Calculated properties

A (110) slab of ReSi (P213) was studied in r²SCAN, where its surface energy equals 2.46 J/m2. Within r2SCAN+rVV10, a (101) slab of Sc3AsTe (P21/m) is found to have a surface energy of 1.01 J/m2. The (001) surface of AgMg2InSe4 (Cm) was studied in r2SCAN+rVV10, where its surface energy equals 0.53 J/m2. Within r²SCAN, a (114) slab of Mg2HgZnSe4 (I-42m) is found to have a surface energy of 0.52 J/m2. A (21-30) slab of HoMgNi (P-62m) (spin-paired calculation) was studied in r²SCAN, where its surface energy equals 1.21 J/m2. The (120) surface of TiO2-II (Pbcn) was studied in r²SCAN, where its surface energy equals 1.17 J/m2. When TiO2 (rutile, P42/mnm) is measured, the mean surface energy is 2.2 J/m² (calorimetry). Within r²SCAN, a (123) slab of NiRu5Al6 (Immm) (spin-paired calculation) is found to have a surface energy of 2.42 J/m2. Within r2SCAN+rVV10, the (110) surface of AsTe (Fm-3m) is found to have a surface energy of 0.50 J/m2. The (010) surface of Mg2InSbN4 (Pmn21) was studied in r2SCAN+rVV10, where its surface energy equals 1.37 J/m2. Within r²SCAN, a (10-1) slab of NdMoBO6 (P21/c) is found to have a surface energy of 0.81 J/m2. A (111) slab of Zr3Zn3C (Fd-3m) was studied in r²SCAN, where its surface energy equals 1.84 J/m2. A (110) slab of cubic AlP was studied in r2SCAN+rVV10, where its surface energy equals 1.17 J/m2.